Calculated properties

a free-standing (-111) film of 6 cation layers cut from monoclinic (P21/c) HfO2 (bare, doped with 1 La for Hf and 1 F for O per 44 Å² cell, dopants in the middle layers) was studied in r2SCAN+rVV10 (remark: not checked against measurements), where its average bond-vector change from doping in the 1-from-surface cation layer, both-face mean equals 0.01 Å, its average bond-vector change from doping in the 2-from-surface cation layer, both-face mean equals 0.06 Å and its average bond-vector change from doping in the 3-from-surface cation layer, both-face mean equals 0.17 Å. A Hf atom (bonded to 4 Cl, and to 2 O of the surface) of intact adsorbed HfCl4 on bare α-Al2O3(1-102) (coverage 0.82 per nm²) was studied in r2SCAN ΔSCF on r2SCAN+rVV10 geometries (remark: not checked against measurements; less sure for a transition metal in a compound), where its Hf 4f7/2 chemical shift referenced to the hafnium atom bonded to 4 Cl in the free HfCl₄ molecule equals -1.88 eV, its initial-state contribution to the hafnium 4f7/2 chemical shift from hafnium with 4 bonded chlorine neighbours in HfCl₄ vapour equals -0.79 eV and its screening contribution to the Hf 4f7/2 binding energy shift with respect to Hf bound to 4 Cl atoms in gaseous HfCl₄ equals -1.09 eV. Within HSE06 hybrid DFT, Ce on Zr's site in PbZrO3 [Pbam] (remark: this charge state isn't settled) is found to have a shortest Ce–O bond length, q = +4 of 2.08 Å, a distance of the Ce atom from the lattice site, charge +4 of 0.12 Å, a shortest Ce–O bond length, q = 0 of 2.15 Å, a distance of the Ce atom from the lattice site, charge 0 of 0.01 Å, a shortest Ce–O bond length, q = -1 of 2.25 Å and a distance of the Ce atom from the lattice site, charge -1 of 0.06 Å. The band of the C-H stretch of CH3 bonded to three Mo (the 3rd highest in wavenumber of 3 such; one mode per cell) at the reacting site after the step InMe3 → InMe2* + Me* on Mo(110) (clean) (slab model with a cell area of 1.1 nm²) was studied in GGA-PBEsol (remark: such values missed their lab check in r2SCAN+rVV10; the product may have lower forms), where its harmonic frequency equals 2480 cm⁻¹. Within rev-vdW-DF2, the band of the C-C stretch of CH3 bonded to C (mixed with the rock of CH3 bonded to C; the highest in wavenumber of 3 such; 4 modes per cell) at the reacting site after the step Hf(NEtMe)4 → Hf(NEtMe)3* + NEtMe* on pristine β-Si₃N₄(0001) (slab model with a cell area of 1.5 nm²) (remark: not checked against measurements; the product may have lower forms) is found to have an out-of-plane IR intensity per cell of 3.0 km/mol. Within RPBE on rescaled r2SCAN geometries, F trapped at a vacancy in Re [#194] (remark: not checked against measurements) is found to have a log₁₀(N_vac/N_host) for a trapped F fraction of 0.5 at T = 100 °C of -49.1, a log₁₀(N_vac/N_host) for a trapped F fraction of 0.5 at T = 400 °C of -27.5 and a log₁₀(N_vac/N_host) for a trapped F fraction of 0.5 at T = 800 °C of -17.4. Within HSE06 hybrid DFT, the Mg_{In}–Zn_{In} complex in bixbyite In₂O₃ (-1 charge state, spin-1/2, at In sites with 6 and 6 O neighbors at average distances of 2.18 and 2.19 Å respectively, near-C1 symmetry) (remark: this charge is never the stable one) is found to have a total spin population on the In atoms of -0.02 electrons, a total spin population on the Mg atoms of -0.01 electrons, a total spin population on the O atoms of 1.02 electrons and a total spin population on the Zn atoms of 0.00 electrons. dissociative electron capture by gaseous OsOF₄ to give OsF₄ + O⁻ was studied in CCSD(T)//ωB97X-D3(BJ) (remark: not checked against measurements; some of this molecule's thresholds have a large triples correction; a ground state's spin is unsure), where its reaction threshold energy from thermochemistry at 0 K equals 3.35 eV. the gas-phase abstraction SiH(CH3)3 + NH2 → Si(CH3)3 + NH3 was studied in ωB97X-D3(BJ), where its entropy of reaction at 298 K and 1 bar equals 3.6 J/(mol K) and its ΔZPE of reaction equals 15.7 kJ/mol. Co on Hf's site at the I2 stacking fault on (0001) in Hf [#194] was studied in RPBE on r2SCAN geometries (remark: not checked against measurements; a lower structure may be missing), where its E_seg at the site nearest the fault plane, negative for binding equals 0.043 eV and its E_seg at the most stable site near the fault, negative for binding equals -0.125 eV. Within r2SCAN on HSE06 geometries, the Si_{Hf}–Si_{Hf} complex in o-HfO₂ [#29] (charge +1, spin 1/2, about C1 symmetry, nucleus: Si with 5 O at 1.69 to 1.81 Å, part of the defect, 1.81 Å from the atom with the most spin) (remark: a lower, rearranged state exists; the electron may be partly the host's own; the isotropic part lacks core polarization) is found to have a Fermi-contact hyperfine coupling a for silicon-29 of 30.0 MHz and a ²⁹Si anisotropic HFCC A_aniso (A∥ = A_iso + 2A_aniso) of -0.33 MHz. inward diffusion of H at the Si-terminated PtSi(011) surface (axes b < a < c, the most weakly bound atom of an adsorbed layer of 10.1 H atoms/nm² (8 per cell), with the others left on the surface, from its most stable site on the surface to that up to 2.37 Å deep) was studied in r2SCAN+rVV10 on rescaled rev-vdW-DF2 geometries (remark: not checked against measurements; metastable, as a structure with two adatoms bonded lies lower), where its effective barrier for the overall process, ZPE not included equals 1.50 eV. an interstitial H atom near the interface of Al₂SiO₅ with GaN(0001) (3.9 Å into the GaN from interface 1, the Ga face, (0001), of GaN against Al2SiO5, bonded to 1 N at charge +1, bonded to 3 Ga at charge -1, Fermi level at the VBM of GaN, against H2 molecules) was studied in r2SCAN meta-GGA (remark: one site in one model; not checked against measurements), where its defect formation energy in charge state +1 equals -0.18 eV. Within r2SCAN+rVV10 with HSE06 band edges, Ca_{Al} in ordered Ga₀.₅Al₀.₅Sb [#115] (alloy with ordered site occupancies) (remark: spin-orbit coupling matters here, and is left out; may be too deep; only probably shallow; this method missed its lab check) is found to have a (0/-) CTL above the VBM of 0.08 eV and a (0/-) CTL below the CBM of 1.02 eV. interstitial H near the interface of SiO2 on relaxed Si0.75Ge0.25(001) (on the a-SiO₂ side, 5.8 Å from interface 2, bonds: 1 O at charge +1, 1 Si at charge -1) was studied in HSE06 hybrid DFT (remark: one site in one model; one charge is only metastable; its depth differs with its charge; this method missed its lab check), where its thermodynamic charge transition level ε(+1/0) referenced to the Si₀.₇₅Ge₀.₂₅ valence band maximum equals 1.18 eV, its trap depth below the Si₀.₇₅Ge₀.₂₅ conduction band edge, +1/0 transition equals -0.17 eV, its (+1/0) charge transition level above the VBM of amorphous SiO₂ equals 5.28 eV, its conduction band minimum of amorphous SiO₂ minus the (+1/0) charge transition level equals 2.19 eV, its thermodynamic charge transition level ε(0/-1) referenced to the Si₀.₇₅Ge₀.₂₅ valence band maximum equals -0.15 eV and its trap depth below the Si₀.₇₅Ge₀.₂₅ conduction band edge, 0/-1 transition equals 1.16 eV. Within RPBE//rev-vdW-DF2, the reaction CH3OH* → CH2OH* + H* on Ir(211) precovered with 12.8 F per nm² (1.09 nm² cell) (remark: any barrier to entering the layer is left out) is found to have an apparent activation barrier, referenced to the gas-phase reactant of -0.12 eV. Within HSE06 on r2SCAN geometries, an H on metal at an O vacancy holding two H (charge 0) in a-In–Ga–Zn–O with cation ratio In:Ga:Zn = 1:2:1 (remark: such values missed their lab check, which had only other elements; a learned potential made the glass; some sites include a lasting rearrangement of the glass) is found to have a mean absolute value of C_Q(H-2) over the 3 sites bonded to 1 In plus 1 Zn of 0.070 MHz. Within r2SCAN meta-GGA, grain boundary diffusion of F in bcc W along the Σ5(310)[001] symmetric tilt boundary (remark: this method missed its lab check) is found to have an energy penalty for substitutional occupancy by F relative to its most stable state there of 0.33 eV and a relative stability of the F interstitial (energy above the lowest-energy F state there) of 0.00 eV. The band of the rock of CH3 bonded to N (mixed with the antisymmetric N-C stretch of CH3 bonded to N; the 4th highest in wavenumber of 4 such; one mode per cell) at the reacting site before the step O-H* + O-SiMe2(NMe2)* → (O)2SiMe2* + HNMe2 (earlier: SiMe2(NMe2)2 binds at O-H and loses NMe2 as HNMe2) on a-InGaZnO₄ surface at a coverage of 6.9 OH/nm² (slab model with a cell area of 1.2 nm²) was studied in rev-vdW-DF2 (remark: such values missed their lab check in r2SCAN+rVV10; one small patch, and a learned potential made the glass), where its harmonic frequency equals 1038 cm⁻¹. Si on C's site next to interstitial C in C [Fd-3m] (in its lowest form at each charge) was studied in HSE06 hybrid DFT, where its (0/-2) charge transition level above the VBM at -1.5% hydrostatic volume change equals 3.841 eV, its (0/-2) charge transition level above the VBM at +1.5% hydrostatic volume change equals 3.839 eV, its thermodynamic transition level 0/-2 above the valence band edge for -2% biaxial strain on (001), in the most stable defect orientation equals 3.577 eV, its thermodynamic transition level 0/-2 above the valence band edge for +2% biaxial strain on (001), in the most stable defect orientation equals 3.554 eV, its CTL (0/-2) from the valence band edge at -1% strain, [110] uniaxial loading, most favourable orientation equals 3.747 eV and its CTL (0/-2) from the valence band edge at +1% strain, [110] uniaxial loading, most favourable orientation equals 3.748 eV. The band of the C-C stretch of CH3 bonded to C (mixed with the rock of CH3 bonded to C; N-C stretch of CH2 bonded to C and N; the lower in wavenumber of 2 such; 3 modes per cell) at the reacting site after the step Ge-H* + Hf(NEtMe)4 → Ge-Hf(NEtMe)3* + HNEtMe on Ge(100)-(2×1), with one H on each dimer atom (1.3 nm² cell) was studied in GGA-PBEsol (remark: not checked against measurements; the product may have lower forms; rough, from few k-points), where its in-plane IR intensity per cell (x + y) equals 100 km/mol. the reactant complex of the gas-phase protolysis Ta((CH3)3CN)(N(CH3)2)3 + HCOOH → Ta((CH3)3CN)(N(CH3)2)2(HCOO) + HN(CH3)2 (2S+1 = 1) was studied in ωB97X-D3(BJ), where its Ta-N bond length (bond that breaks during the reaction) equals 2.08 Å, its MBO(Ta–N) for the bond broken during the reaction equals 0.77, its H-O bond length (bond that breaks during the reaction) equals 1.04 Å, its MBO(H–O) for the bond broken during the reaction equals 0.79, its tantalum–oxygen distance for the bond that the reaction forms equals 3.93 Å and its Ta-O Mayer bond order (bond formed by the reaction) equals 0.02. One He atom in amorphous-phase MgSiO₃ (guest in the most stable position of one cell, its centre 2.35 Å from the nearest atom of the empty glass, nearest guest–host pair He–Mg at 2.35 Å) was studied in rev-vdW-DF2 on r2SCAN+rVV10 geometries (remark: not checked against measurements; a learned potential made the glass), where its solution energy (relative to the free gas, negative if bound) equals 0.06 eV. Within PBEsol with a finer k-mesh on r2SCAN+rVV10 geometries, the TiN/o-Hf₀.₅Zr₀.₅O₂/TiN stack in short circuit ((001)-oriented Pca2_1 film, Ti-terminated (111) electrodes) (8 cation planes thick, ordered alloy, rock-salt TiN strained to fit the film, abrupt single-domain model, polarization counted from cubic fluorite, with Nb in place of all the outermost cations and 1/2 O added for each outermost cation at its top interface, at the bottom electrode) (remark: the same calculation in r2SCAN+rVV10 missed its lab check; includes any change in the interface's bonding) is found to have an electron barrier change ΔΦn upon polarization switching (away from the electrode minus toward it) of 0.55 eV. The F_{O}–V_{O} complex in quartz (SiO₂) [#154] (μ_tot(q = +1) = 0 μB, μ_tot(q = 0) = 1 μB) was studied in r2SCAN + one-dimensional multiphonon theory with HSE06 coupling (remark: one vibration describes it poorly; the carrier changes its orbital on the way; from an extrapolated curve; near or past the s-wave limit, so it only shows fast capture; depends on where the coupling is taken; such values missed their lab check badly, and real capture can be far faster), where its direct multiphonon electron capture cross-section at 300 K, charge state +1 equals 1.2e-12 cm². Within HSE06 hybrid DFT, Liᵢ in rock-salt PbSe (each chemical potential set to the energy per atom of the pure element) (remark: a lower state may be missing; not checked against measurements) is found to have a midgap formation energy of -0.89 eV, a most stable charge state with the Fermi level at midgap of 1 e and a formation energy at the VBM for charge state +1 of -1.25 eV. Sn_{S} in galena (PbS) [#225] was studied in DD-RSH-CAM (remark: spin-orbit coupling matters here, and is left out; a charge may not be stable; a lower state may be missing; this method missed its lab check), where its (4+/2-) CTL above the VBM equals 0.26 eV and its (4+/2-) CTL below the CBM equals 0.32 eV. the aqueous-phase hydrolysis of the Si-O linkage by water in the Si(OH)₂F-OSiH₃ cluster representing SiO₂ (without additional explicit water molecules, etchant 1 mol L⁻¹, associative route) was studied in DLPNO-CCSD(T)/CBS//B3LYP-D4 plus ωB97M-V/SMD solvation (remark: this method missed its lab check), where its Gibbs free energy of the reactant complex relative to the separated reactants at 25 °C equals 6.8 kJ/mol, its free energy of the Si–O bond-forming transition state TS1 relative to the isolated reactants at 25 °C equals 44.7 kJ/mol, its free energy of the adduct intermediate relative to the isolated reactants at 25 °C equals 43.5 kJ/mol, its Gibbs free energy of TS2 (Si–O bond cleavage with H transfer) relative to the separated reactants at 25 °C equals 135.9 kJ/mol and its G(product complex) − G(separated reactants) at 25 °C equals 28.4 kJ/mol. Al–O bond cleavage in Al(OH)F(H₂O)-OAl(OH)₂(H₂O) (a cluster model of Al₂O₃) by HCl in aqueous solution (with 3 extra waters treated explicitly, 1 mol L⁻¹ preassembled etchant, metal first coordinates the incoming group) was studied in B3LYP-D4/C-PCM (remark: this method missed its lab check; the metal has fewer neighbors than in many solids, so may react far more easily than its film; the metal may hold too few waters; ωB97M-V's barriers on metals are below measured ones; forms with a further bridge, which can be much lower, were left out), where its Gibbs free energy increase at 25 °C between the two points that define the ωB97M-V barrier equals 69.0 kJ/mol. RuCl₂(CO)₃* ⟶ RuCl₂(CO)₂* + CO* on Ru/Si-terminated RuSi(110) with the CsCl structure and an Si areal density of 14.4 per nm² (periodic surface cell of 0.97 square nanometres) was studied in harmonic transition-state theory on r2SCAN+rVV10//rev-vdW-DF2 (remark: the same calculation in rev-vdW-DF2 missed its lab check on clean surfaces' barriers; the barrier may be too high, as the path starts above the reactants' lowest state; only an estimate, as no saddle converged; may be too fast, as any rise to the separated fragments isn't counted), where its log10 of the reactive uptake coefficient per gas-surface collision at T = 300 °C equals 0.0. Within HSE06 hybrid DFT, Fe_{Hf} in ordered Hf₀.₅Zr₀.₅O₂ [#7] (net magnetization 4 μB (q = +2), 5 μB (q = +1), metastable geometry for q = +2) (remark: the same atoms are lower as another defect; may be a broken-symmetry spin state; the spin is unsure; the host also self-traps holes; from an extrapolated curve; such barriers missed their lab check, and real ones can be far lower) is found to have an activation barrier for capture of a hole at charge +1, Marcus model of 0.12 eV. Within r2SCAN ΔSCF, a Ga atom (neighbours O at 1.83, 1.84 and 1.86 Å; H at 1.54 Å; nearest metal In at 2.94 Å; 1.54 Å from the defect) at an O vacancy with one H 3.4 Å away (charge -1; as H on metal; the missing O was bonded to 2 In, 1 Ga and 1 Zn; the metals nearest to the vacant site are In at 1.9 Å, In at 1.9 Å, In at 2.5 Å, Zn at 2.5 Å and Ga at 3.3 Å) in a-In–Ga–Zn–O with cation ratio In:Ga:Zn = 3:1:1 (remark: not checked against measurements; a learned potential made the glass; metals trap two of the electrons, and in HSE06 such forms are almost never as stable as charge +1; without the cell's charged background, about 0.2 eV higher per unit of positive charge) is found to have a Ga 2p core-level shift (CLS) from the mean Ga binding energy in the pristine film of -0.61 eV.